[PBE+D3] alpha-GaTe, 2D sheet, 1L nanosheet: IP = 4.9 eV; vs observed: GaTe (C2/m): ionisation energy 4.95 eV
[PBE+D3(BJ)] beta-GaS, 2D sheet, layer count 3: IP = 5.9 eV; vs observed: GaS (P63/mmc): ionisation energy 6.5 eV
[LAK] K4ZnP2 (potassium zinc phosphide) (#166), (11-20) facet, 8.5 Å thick: IP = 2.9 eV
[DFT (r2SCAN)] Mg2SSe (P4/mmm), (110) surface, 8.0 Å film: IP = 5.7 eV